Relaxed structures from a DFT study of Nb at the coincidence interface of Ru(0001) with Ti-terminated TiN(111)

They can include metastable forms and reference structures, such as a clean host or a free molecule. Learned potentials proposed many of the starting structures, and made any amorphous part.

A slab (N39NbRu95Ti52, net moment 8.2 μB), relaxed in r2SCAN with the first 42 atoms held:
187
Lattice="10.8172 0 0 -5.4086 9.368 0 0 0 33.02" pbc="T T F"
N 9.146 0.509 12.517
N 1.241 1.209 12.483
N 4.123 1.935 12.506
N 7.038 2.648 12.53
N -0.829 3.342 12.506
N 2.091 4.081 12.517
N 4.997 4.837 12.53
N -2.904 5.509 12.53
N 5.836 7.718 12.506
N -2.106 8.404 12.517
N 0.021 6.216 12.559
N 2.923 7.017 12.559
N 0.777 9.129 12.559
Ti 0.005 0.037 13.664
Ti 2.873 0.724 13.664
Ti 5.772 1.468 13.702
Ti 8.705 2.208 13.712
Ti 0.844 2.865 13.664
Ti 3.782 3.613 13.712
Ti 6.649 4.331 13.696
Ti -1.25 5.003 13.702
Ti 1.758 5.74 13.688
Ti 4.608 6.523 13.702
Ti -3.357 7.173 13.712
Ti -0.503 7.863 13.688
Ti 2.466 8.76 13.688
Ru 1.241 1.209 15.93
Ru 3.972 1.2 15.915
Ru 6.758 1.179 15.923
Ru 9.415 1.167 15.922
Ru 2.525 3.518 15.922
Ru 5.323 3.512 15.897
Ru -0.117 3.578 15.915
Ru 8.022 3.593 15.897
Ru 3.865 5.813 15.923
Ru 6.602 5.89 15.897
Ru -1.492 6.002 15.923
Ru 5.276 8.216 15.915
Ru -2.811 8.309 15.922
Ru 1.175 5.907 16.024
Ru 2.613 8.171 16.024
Ru -0.067 8.285 16.024
Ti 10.809 0.005 6.503
Ti 2.908 0.729 6.503
Ti 5.818 1.448 6.503
Ti 8.728 2.169 6.502
Ti 0.822 2.892 6.503
Ti 3.737 3.613 6.502
Ti 6.649 4.332 6.5
Ti -1.256 5.054 6.503
Ti 1.656 5.774 6.507
Ti 4.568 6.492 6.502
Ti -3.335 7.213 6.502
Ti -0.422 7.935 6.507
Ti 2.487 8.654 6.507
N 4.569 0.247 7.622
N 7.478 0.968 7.622
N -0.425 1.689 7.617
N 2.49 2.412 7.617
N 5.4 3.132 7.618
N 8.313 3.849 7.618
N 0.41 4.572 7.622
N 3.322 5.296 7.622
N 6.236 6.013 7.618
N -1.669 6.731 7.622
N 1.241 7.454 7.625
N 4.152 8.175 7.622
N -3.75 8.894 7.617
Ti 9.142 0.491 8.828
Ti 1.241 1.209 8.821
Ti 4.154 1.928 8.829
Ti 7.062 2.649 8.828
Ti -0.838 3.372 8.829
Ti 2.078 4.093 8.828
Ti 4.987 4.816 8.828
Ti -2.917 5.53 8.828
Ti -0.003 6.252 8.837
Ti 2.905 6.977 8.836
Ti 5.816 7.695 8.829
Ti -2.088 8.41 8.828
Ti 0.822 9.133 8.837
N 10.809 0.006 10.068
N 2.907 0.728 10.068
N 5.812 1.45 10.081
N 8.722 2.166 10.074
N 0.824 2.892 10.068
N 3.738 3.619 10.074
N 6.649 4.332 10.078
N -1.254 5.047 10.081
N 1.66 5.777 10.089
N 4.573 6.498 10.081
N -3.329 7.209 10.074
N -0.421 7.93 10.089
N 2.484 8.656 10.089
Ti 4.563 0.242 11.334
Ti 7.467 0.97 11.333
Ti -0.428 1.68 11.323
Ti 2.483 2.419 11.323
Ti 5.387 3.137 11.324
Ti 8.314 3.835 11.324
Ti 0.417 4.569 11.334
Ti 3.329 5.304 11.333
Ti 6.247 6.022 11.325
Ti -1.666 6.72 11.333
Ti 4.151 8.183 11.334
Ti -3.742 8.895 11.323
Ti 1.241 7.454 11.361
Ru -0.113 2.005 18.048
Ru 2.603 1.983 18.049
Ru 6.646 4.333 18.027
Ru -4.181 9.009 18.042
Ru 5.324 1.983 18.057
Ru 8.02 2.008 18.061
Ru 1.227 4.331 18.077
Ru 3.951 4.305 18.053
Ru -1.472 4.359 18.06
Ru 2.588 6.647 18.108
Ru -2.845 6.683 18.052
Ru -0.134 6.691 18.115
Ru 5.275 6.653 18.058
Ru -1.46 9.026 18.074
Ru 1.264 9.026 18.112
Ru 3.949 9.006 18.071
Ru 1.245 1.207 20.149
Ru 3.948 1.215 20.173
Ru 6.658 1.22 20.179
Ru 9.353 1.212 20.16
Ru 2.596 3.538 20.16
Ru 5.301 3.547 20.167
Ru -0.122 3.551 20.191
Ru 7.995 3.554 20.158
Ru -1.482 5.902 20.168
Ru 1.228 5.893 20.188
Ru 3.951 5.877 20.173
Ru 6.639 5.89 20.164
Ru -2.825 8.238 20.168
Ru -0.115 8.246 20.199
Ru 2.601 8.23 20.197
Ru 5.299 8.224 20.168
Ru -0.113 1.968 22.307
Ru 2.58 1.993 22.331
Ru 5.295 1.992 22.337
Ru 8.011 1.997 22.334
Ru -1.486 4.345 22.31
Ru 1.257 4.341 22.309
Ru 3.94 4.327 22.333
Ru 6.646 4.332 22.321
Ru -2.822 6.677 22.333
Ru -0.117 6.664 22.335
Ru 2.589 6.671 22.333
Ru 5.293 6.674 22.341
Ru -4.173 9.02 22.329
Ru -1.472 9.017 22.334
Ru 1.239 9.018 22.337
Ru 3.945 9.019 22.331
Ru 1.257 1.188 24.485
Ru 3.938 1.212 24.469
Ru 6.65 1.212 24.467
Ru 9.331 1.188 24.482
Ru 2.617 3.545 24.483
Ru 7.969 3.545 24.482
Nb -0.116 3.551 24.523
Ru 5.295 3.558 24.478
Ru -1.477 5.92 24.481
Ru 1.245 5.919 24.486
Ru 3.94 5.891 24.475
Ru 6.648 5.891 24.475
Ru -2.823 8.233 24.479
Ru -0.115 8.232 24.471
Ru 2.596 8.232 24.482
Ru 5.295 8.238 24.477
Ru 2.598 1.988 26.522
Ru 5.296 1.989 26.517
Ru 7.991 1.987 26.524
Ru 3.952 4.328 26.526
Ru 6.638 4.327 26.525
Ru -2.817 6.684 26.526
Ru -0.116 6.684 26.521
Ru 2.591 6.681 26.525
Ru 5.296 6.673 26.522
Ru -4.161 9.009 26.525
Ru -1.461 9.019 26.515
Ru 1.237 9.018 26.515
Ru 3.936 9.011 26.525
Ru -0.115 1.953 26.557
Ru -1.497 4.347 26.557
Ru 1.268 4.351 26.558

A slab (N39NbRu96Ti52, net moment 7.5 μB), relaxed in r2SCAN with the first 42 atoms held:
188
Lattice="10.8172 0 0 -5.4086 9.368 0 0 0 33.02" pbc="T T F"
N 9.146 0.509 12.517
N 1.241 1.209 12.483
N 4.123 1.935 12.506
N 7.038 2.648 12.53
N -0.829 3.342 12.506
N 2.091 4.081 12.517
N 4.997 4.837 12.53
N -2.904 5.509 12.53
N 5.836 7.718 12.506
N -2.106 8.404 12.517
N 0.021 6.216 12.559
N 2.923 7.017 12.559
N 0.777 9.129 12.559
Ti 0.005 0.037 13.664
Ti 2.873 0.724 13.664
Ti 5.772 1.468 13.702
Ti 8.705 2.208 13.712
Ti 0.844 2.865 13.664
Ti 3.782 3.613 13.712
Ti 6.649 4.331 13.696
Ti -1.25 5.003 13.702
Ti 1.758 5.74 13.688
Ti 4.608 6.523 13.702
Ti -3.357 7.173 13.712
Ti -0.503 7.863 13.688
Ti 2.466 8.76 13.688
Ru 1.241 1.209 15.93
Ru 3.972 1.2 15.915
Ru 6.758 1.179 15.923
Ru 9.415 1.167 15.922
Ru 2.525 3.518 15.922
Ru 5.323 3.512 15.897
Ru -0.117 3.578 15.915
Ru 8.022 3.593 15.897
Ru 3.865 5.813 15.923
Ru 6.602 5.89 15.897
Ru -1.492 6.002 15.923
Ru 5.276 8.216 15.915
Ru -2.811 8.309 15.922
Ru 1.175 5.907 16.024
Ru 2.613 8.171 16.024
Ru -0.067 8.285 16.024
Nb -0.009 6.253 4.477
Ti 10.809 0.004 6.487
Ti 2.91 0.726 6.497
Ti 5.815 1.428 6.494
Ti 8.73 2.173 6.496
Ti 0.809 2.935 6.484
Ti 3.721 3.627 6.493
Ti 6.67 4.339 6.49
Ti -1.211 5.099 6.514
Ti 1.594 5.79 6.516
Ti 4.564 6.491 6.497
Ti -3.291 7.202 6.483
Ti -0.405 7.872 6.517
Ti 2.458 8.621 6.489
N 4.561 0.261 7.617
N 7.483 0.96 7.603
N -0.423 1.689 7.6
N 2.481 2.411 7.597
N 5.4 3.131 7.592
N 8.306 3.834 7.615
N 3.338 5.296 7.617
N 6.24 6.02 7.599
N 4.151 8.177 7.604
N -3.751 8.892 7.599
N 0.408 4.572 7.673
N -1.668 6.732 7.674
N 1.241 7.453 7.677
Ti 9.14 0.489 8.814
Ti 1.24 1.212 8.807
Ti 4.148 1.94 8.821
Ti 7.054 2.638 8.819
Ti -0.85 3.361 8.831
Ti 2.092 4.091 8.829
Ti 5 4.813 8.819
Ti -2.926 5.519 8.829
Ti 2.921 6.971 8.837
Ti 5.82 7.694 8.815
Ti -2.092 8.427 8.828
Ti 0.817 9.146 8.838
Ti -0.003 6.252 8.902
N 10.809 0.006 10.061
N 2.903 0.734 10.065
N 5.808 1.452 10.079
N 8.719 2.16 10.071
N 0.824 2.891 10.065
N 3.742 3.621 10.072
N 6.649 4.327 10.076
N -1.259 5.041 10.091
N 1.668 5.775 10.099
N 4.58 6.498 10.077
N -3.329 7.209 10.071
N -0.424 7.938 10.099
N 2.485 8.655 10.086
Ti 4.565 0.241 11.33
Ti 7.471 0.971 11.331
Ti -0.427 1.678 11.32
Ti 2.484 2.415 11.321
Ti 5.387 3.137 11.321
Ti 8.315 3.837 11.32
Ti 0.417 4.566 11.339
Ti 3.327 5.303 11.328
Ti 6.243 6.024 11.323
Ti -1.67 6.722 11.337
Ti 4.152 8.185 11.333
Ti -3.745 8.895 11.321
Ti 1.244 7.456 11.365
Ru -0.113 2.002 18.044
Ru 2.601 1.983 18.045
Ru 6.647 4.332 18.031
Ru -4.182 9.01 18.045
Ru 5.324 1.983 18.055
Ru 8.02 2.008 18.056
Ru 1.228 4.332 18.074
Ru 3.948 4.305 18.056
Ru -1.475 4.36 18.056
Ru 2.587 6.647 18.111
Ru -2.844 6.682 18.056
Ru -0.136 6.691 18.111
Ru 5.274 6.652 18.056
Ru -1.461 9.025 18.073
Ru 1.264 9.026 18.11
Ru 3.948 9.007 18.073
Ru 1.238 1.209 20.157
Ru 3.947 1.216 20.169
Ru 6.659 1.222 20.175
Ru 9.357 1.213 20.168
Ru 2.592 3.543 20.168
Ru 5.301 3.547 20.166
Ru -0.122 3.551 20.169
Ru 7.999 3.557 20.166
Ru -1.484 5.896 20.176
Ru 1.231 5.887 20.196
Ru 3.948 5.875 20.176
Ru 6.641 5.889 20.166
Ru -2.825 8.238 20.168
Ru -0.115 8.245 20.196
Ru 2.6 8.231 20.196
Ru 5.299 8.227 20.169
Ru -0.113 1.991 22.329
Ru 2.588 1.988 22.329
Ru 5.294 1.99 22.333
Ru 8.002 1.992 22.333
Ru -1.468 4.334 22.333
Ru 1.236 4.328 22.33
Ru 3.94 4.328 22.333
Ru 6.645 4.332 22.321
Ru -2.824 6.677 22.333
Ru -0.119 6.674 22.333
Ru 2.59 6.672 22.333
Ru 5.292 6.674 22.333
Ru -4.174 9.019 22.329
Ru -1.471 9.019 22.33
Ru 1.238 9.019 22.333
Ru 3.945 9.018 22.33
Ru 1.236 1.209 24.47
Ru 3.94 1.21 24.47
Ru 6.645 1.211 24.467
Ru 9.35 1.209 24.469
Ru -0.117 3.55 24.47
Ru 2.587 3.551 24.469
Ru 5.294 3.552 24.467
Ru 7.996 3.552 24.467
Ru -1.47 5.893 24.467
Ru 1.236 5.892 24.472
Ru 3.942 5.892 24.467
Ru 6.645 5.892 24.467
Ru -2.82 8.236 24.469
Ru -0.117 8.236 24.472
Ru 2.589 8.235 24.472
Ru 5.294 8.236 24.47
Ru -0.117 1.99 26.514
Ru 2.59 1.992 26.514
Ru 5.294 1.993 26.515
Ru 7.997 1.992 26.515
Ru -1.47 4.331 26.515
Ru 1.236 4.333 26.513
Ru 3.942 4.332 26.515
Ru 6.646 4.333 26.514
Ru -2.82 6.673 26.515
Ru -0.116 6.676 26.513
Ru 2.588 6.672 26.512
Ru 5.296 6.672 26.515
Ru -4.17 9.015 26.514
Ru -1.467 9.017 26.513
Ru 1.24 9.016 26.513
Ru 3.942 9.016 26.513

A slab (N39NbRu96Ti52, net moment 3.2 μB), relaxed in r2SCAN with the first 42 atoms held:
188
Lattice="10.8172 0 0 -5.4086 9.368 0 0 0 33.02" pbc="T T F"
N 9.146 0.509 12.517
N 1.241 1.209 12.483
N 4.123 1.935 12.506
N 7.038 2.648 12.53
N -0.829 3.342 12.506
N 2.091 4.081 12.517
N 4.997 4.837 12.53
N -2.904 5.509 12.53
N 5.836 7.718 12.506
N -2.106 8.404 12.517
N 0.021 6.216 12.559
N 2.923 7.017 12.559
N 0.777 9.129 12.559
Ti 0.005 0.037 13.664
Ti 2.873 0.724 13.664
Ti 5.772 1.468 13.702
Ti 8.705 2.208 13.712
Ti 0.844 2.865 13.664
Ti 3.782 3.613 13.712
Ti 6.649 4.331 13.696
Ti -1.25 5.003 13.702
Ti 1.758 5.74 13.688
Ti 4.608 6.523 13.702
Ti -3.357 7.173 13.712
Ti -0.503 7.863 13.688
Ti 2.466 8.76 13.688
Ru 1.241 1.209 15.93
Ru 3.972 1.2 15.915
Ru 6.758 1.179 15.923
Ru 9.415 1.167 15.922
Ru 2.525 3.518 15.922
Ru 5.323 3.512 15.897
Ru -0.117 3.578 15.915
Ru 8.022 3.593 15.897
Ru 3.865 5.813 15.923
Ru 6.602 5.89 15.897
Ru -1.492 6.002 15.923
Ru 5.276 8.216 15.915
Ru -2.811 8.309 15.922
Ru 1.175 5.907 16.024
Ru 2.613 8.171 16.024
Ru -0.067 8.285 16.024
Nb -0.005 6.26 4.469
Ti 10.809 0.005 6.487
Ti 2.91 0.724 6.494
Ti 5.814 1.427 6.493
Ti 8.732 2.173 6.493
Ti 0.81 2.932 6.479
Ti 3.721 3.628 6.492
Ti 6.671 4.338 6.49
Ti -1.211 5.098 6.521
Ti 1.596 5.79 6.525
Ti 4.562 6.494 6.494
Ti -3.293 7.204 6.477
Ti -0.406 7.874 6.526
Ti 2.459 8.622 6.482
N 4.562 0.26 7.616
N 7.481 0.962 7.601
N -0.423 1.689 7.598
N 2.484 2.412 7.596
N 5.401 3.132 7.591
N 8.306 3.836 7.613
N 3.337 5.296 7.616
N 6.239 6.018 7.597
N 4.152 8.177 7.603
N -3.751 8.893 7.598
N 0.409 4.572 7.673
N -1.669 6.732 7.674
N 1.242 7.454 7.677
Ti 9.139 0.488 8.813
Ti 1.24 1.214 8.806
Ti 4.151 1.939 8.819
Ti 7.055 2.642 8.818
Ti -0.849 3.361 8.832
Ti 2.09 4.09 8.83
Ti 4.998 4.813 8.817
Ti -2.925 5.521 8.83
Ti 2.92 6.974 8.838
Ti 5.822 7.693 8.815
Ti -2.093 8.425 8.829
Ti 0.819 9.145 8.839
Ti -0.002 6.252 8.903
N 10.809 0.006 10.059
N 2.903 0.734 10.064
N 5.809 1.453 10.078
N 8.719 2.16 10.07
N 0.824 2.891 10.065
N 3.743 3.62 10.072
N 6.648 4.327 10.075
N -1.259 5.041 10.09
N 1.668 5.775 10.099
N 4.58 6.498 10.076
N -3.33 7.21 10.07
N -0.424 7.938 10.099
N 2.485 8.656 10.085
Ti 4.565 0.241 11.331
Ti 7.47 0.971 11.33
Ti -0.427 1.678 11.32
Ti 2.484 2.415 11.321
Ti 5.387 3.137 11.32
Ti 8.315 3.837 11.321
Ti 0.417 4.565 11.34
Ti 3.328 5.303 11.329
Ti 6.243 6.024 11.323
Ti -1.67 6.722 11.338
Ti 4.152 8.185 11.332
Ti -3.745 8.895 11.32
Ti 1.244 7.457 11.366
Ru -0.113 2.003 18.044
Ru 2.601 1.983 18.045
Ru 6.647 4.332 18.031
Ru -4.181 9.011 18.045
Ru 5.324 1.984 18.056
Ru 8.02 2.009 18.056
Ru 1.228 4.332 18.074
Ru 3.949 4.306 18.056
Ru -1.475 4.361 18.056
Ru 2.587 6.647 18.111
Ru -2.844 6.683 18.056
Ru -0.135 6.691 18.111
Ru 5.275 6.653 18.056
Ru -1.461 9.026 18.073
Ru 1.264 9.026 18.11
Ru 3.949 9.007 18.073
Ru 1.239 1.209 20.157
Ru 3.948 1.216 20.169
Ru 6.66 1.222 20.175
Ru 9.358 1.214 20.168
Ru 2.592 3.543 20.168
Ru 5.301 3.548 20.166
Ru -0.122 3.551 20.169
Ru 7.999 3.558 20.167
Ru -1.483 5.897 20.176
Ru 1.231 5.888 20.196
Ru 3.949 5.876 20.176
Ru 6.641 5.89 20.166
Ru -2.824 8.239 20.168
Ru -0.114 8.245 20.196
Ru 2.6 8.232 20.196
Ru 5.299 8.228 20.169
Ru -0.112 1.992 22.329
Ru 2.588 1.989 22.329
Ru 5.295 1.991 22.333
Ru 8.002 1.993 22.333
Ru -1.467 4.335 22.333
Ru 1.236 4.329 22.33
Ru 3.941 4.329 22.333
Ru 6.646 4.333 22.321
Ru -2.823 6.678 22.333
Ru -0.118 6.675 22.333
Ru 2.591 6.673 22.333
Ru 5.292 6.675 22.333
Ru -4.173 9.019 22.329
Ru -1.471 9.02 22.33
Ru 1.238 9.02 22.333
Ru 3.945 9.019 22.331
Ru 1.237 1.21 24.47
Ru 3.941 1.211 24.47
Ru 6.646 1.212 24.467
Ru 9.351 1.21 24.469
Ru -0.116 3.551 24.47
Ru 2.588 3.552 24.469
Ru 5.294 3.553 24.468
Ru 7.996 3.553 24.468
Ru -1.469 5.894 24.467
Ru 1.237 5.893 24.472
Ru 3.942 5.894 24.467
Ru 6.646 5.893 24.468
Ru -2.82 8.238 24.469
Ru -0.116 8.237 24.472
Ru 2.59 8.237 24.472
Ru 5.295 8.237 24.47
Ru -0.116 1.991 26.514
Ru 2.591 1.993 26.514
Ru 5.295 1.994 26.515
Ru 7.998 1.993 26.515
Ru -1.469 4.333 26.515
Ru 1.236 4.334 26.513
Ru 3.943 4.333 26.515
Ru 6.646 4.334 26.514
Ru -2.819 6.675 26.515
Ru -0.115 6.677 26.513
Ru 2.589 6.674 26.513
Ru 5.296 6.674 26.515
Ru -4.17 9.016 26.514
Ru -1.466 9.018 26.513
Ru 1.24 9.017 26.513
Ru 3.943 9.017 26.513
